Computed values

RPBE run on Ag diffusion along the Σ17 (410)[001] symmetric tilt grain boundary in fcc Cu (remark: the same calculation in r2SCAN missed its lab check; may depend on the cell's width) finished: diffusion activation energy along [001], including any defect formation = 1.22 eV, activation energy difference relative to bulk diffusion, along the easiest direction = -0.34 eV, Ea,gb(min) − Ea,bulk + ΔE_seg = -1.07 eV
DFT-PBEsol run on H diffusion along the (21-31) twin boundary in hcp Ru (remark: the same calculation in r2SCAN missed its lab check) finished: diffusion activation energy along [-12-1-3], including any defect formation = 0.13 eV, activation energy including any defect formation (in the plane, perpendicular to [-12-1-3]) = 0.72 eV, activation energy difference relative to bulk diffusion, along the easiest direction = -0.45 eV, Ea,gb(min) − Ea,bulk + ΔE_seg = -0.87 eV
RPBE run on grain boundary diffusion of Cl along the Σ5 (210)[001] symmetric tilt grain boundary in fcc Rh (remark: the same calculation in r2SCAN missed its lab check) finished: diffusion activation energy along [001], including any defect formation = 0.90 eV, diffusion activation energy along [1-20], including any defect formation = 1.64 eV, activation energy difference relative to bulk diffusion, along the easiest direction = -1.70 eV, Ea,gb(min) − Ea,bulk + ΔE_seg = -3.13 eV
RPBE run on H diffusion along the coincidence interface of Ru(0001) with N-terminated wurtzite AlN(000-1), 4:3 surface unit cells, twist angle 30°, in-plane strain in AlN of 0.5% and 0.5% (remark: the same calculation in r2SCAN missed its lab check; an idealized interface) finished: diffusion activation energy along [2-1-10], including any defect formation = 0.49 eV, diffusion activation energy along [01-10], including any defect formation = 0.49 eV, activation energy difference relative to bulk diffusion, along the easiest direction = -0.01 eV, Ea,gb(min) − Ea,bulk + ΔE_seg = -0.03 eV
RPBE run on Al diffusion along the Σ13 (510)[001] symmetric tilt grain boundary in bcc Mo (remark: the same calculation in r2SCAN missed its lab check) finished: diffusion activation energy along [001], including any defect formation = 2.43 eV, diffusion activation energy along [1-50], including any defect formation = 4.02 eV
DFT-PBEsol run on Si diffusion in Ir (bulk) (remark: the same calculation in r2SCAN missed its lab check) finished: activation enthalpy of diffusion, including any defect formation enthalpy = 3.61 eV
RPBE run on interface diffusion of N along the Rh(111)‖3C-SiC(111) coincidence interface (Si-terminated 3C-SiC), 4:3 surface unit cells, twist angle 30°, in-plane strain in SiC of 0.7% and 0.7% (remark: the same calculation in r2SCAN missed its lab check; an idealized interface) finished: diffusion activation energy along [-101], including any defect formation = 1.58 eV, diffusion activation energy along [1-21], including any defect formation = 1.58 eV, activation energy difference relative to bulk diffusion, along the easiest direction = 0.45 eV, Ea,gb(min) − Ea,bulk + ΔE_seg = -0.49 eV
RPBE run on O diffusion along the coincidence interface between Ir (111) and the Al-terminated (0001) face of α-Al2O3, 3:1 surface unit cells, twist angle 30°, in-plane strain in Al2O3 of -1.1% and -1.1% (remark: the same calculation in r2SCAN missed its lab check; an idealized interface; the cell's two interfaces act on each other across the thin layer) finished: diffusion activation energy along [-101], including any defect formation = 0.92 eV, diffusion activation energy along [1-21], including any defect formation = 0.92 eV, activation energy difference relative to bulk diffusion, along the easiest direction = -1.71 eV, Ea,gb(min) − Ea,bulk + ΔE_seg = -3.40 eV
DFT-PBEsol run on Si diffusion along the Σ3 (110) twist grain boundary in bcc W (remark: the same calculation in r2SCAN missed its lab check) finished: diffusion activation energy along [1-12], including any defect formation = 4.41 eV, diffusion activation energy along [1-1-1], including any defect formation = 4.41 eV, activation energy difference relative to bulk diffusion, along the easiest direction = -0.57 eV, Ea,gb(min) − Ea,bulk + ΔE_seg = -0.84 eV
DFT-PBEsol run on Co diffusion along the coincidence interface of Rh(111) with Ti-terminated TiN(111), matched at 16:13 surface cells, rotated by 13.9°, TiN strained by -0.4% and -0.4% (remark: the same calculation in r2SCAN missed its lab check; an idealized interface) finished: diffusion activation energy along [-101], including any defect formation = 3.52 eV, diffusion activation energy along [1-21], including any defect formation = 3.52 eV, activation energy difference relative to bulk diffusion, along the easiest direction = -0.27 eV, Ea,gb(min) − Ea,bulk + ΔE_seg = -0.34 eV
RPBE run on Al diffusion along the coincidence interface of Ir(111) with Si-terminated 3C-SiC(111), matched at 4:3 surface cells, rotated by 30°, SiC strained by 1.9% and 1.9% (remark: the same calculation in r2SCAN missed its lab check; an idealized interface) finished: diffusion activation energy along [-101], including any defect formation = 3.68 eV, diffusion activation energy along [1-21], including any defect formation = 3.68 eV, activation energy difference relative to bulk diffusion, along the easiest direction = -0.17 eV, Ea,gb(min) − Ea,bulk + ΔE_seg = -0.45 eV
DFT-PBEsol run on Si self-diffusion along the Σ19 (331)[1-10] symmetric tilt grain boundary in diamond-cubic Si, charge state 0 (remark: not checked against measurements; a filled level lies in the conduction band, so the defect's own charge may not be the cell's) finished: diffusion activation energy along [1-10], including any defect formation = 2.34 eV
DFT-r2SCAN run on C diffusion along the coincidence interface of Mo(110) with N-terminated wurtzite AlN(000-1), 6:5 surface unit cells, twist angle 19.5°, in-plane strain in AlN of 1.4% and -0.6% (remark: this method missed its lab check; an idealized interface; some host atoms leave their sites in the lowest form) finished: diffusion activation energy along [-111], including any defect formation = 1.88 eV, diffusion activation energy along [1-12], including any defect formation = 1.88 eV, activation energy difference relative to bulk diffusion, along the easiest direction = 0.56 eV, Ea,gb(min) − Ea,bulk + ΔE_seg = -0.69 eV
DFT-PBEsol run on Si GB diffusion in fcc Al (along the Σ3(112)[1-10] STGB) (remark: the same calculation in r2SCAN missed its lab check) finished: diffusion activation energy along [1-10], including any defect formation = 0.75 eV, diffusion activation energy along [11-1], including any defect formation = 1.15 eV, activation energy difference relative to bulk diffusion, along the easiest direction = -0.53 eV, Ea,gb(min) − Ea,bulk + ΔE_seg = -0.69 eV
RPBE run on diffusion of C in bulk bcc Ta (remark: the same calculation in r2SCAN missed its lab check) finished: activation enthalpy of diffusion, including any defect formation enthalpy = 1.52 eV